NiAuCuAl (F-43m) was studied in PET-OMat-S (machine-learned potential) (remark: without LO-TO splitting), where its highest Γ-point phonon frequency equals 259 cm^-1.